| compound | system | functional | remark | result |
|---|---|---|---|---|
| substitutional Ru at the Ti site 0.8 Å below the Si/Ti-terminated TiSi(210) surface | lattice constants b < c < a | BEEF-vdW on rescaled rev-vdW-DF2 geometries | the same calculation in rev-vdW-DF2 missed its lab check on pure metals | substitution energy E_sub (Ru on the Ti site, elemental solid reference states) 0.64 eV; impurity segregation energy, E(this site) − E(same site type 5.1 Å deep) -0.60 eV |
| Si/Ti-terminated (131) surface of C54-structured TiSi2 containing one Sn-on-Si point defect at a depth of 4.6 Å | indices refer to a cell with a < b < c | BEEF-vdW on rescaled rev-vdW-DF2 geometries | the same calculation in rev-vdW-DF2 missed its lab check on pure metals | energy to substitute tin for silicon, with solid α-tin and solid silicon as reservoirs 1.51 eV |